## Zr3S in P6322
DFT-PBEsol results
volume: 21.1 Å³/atom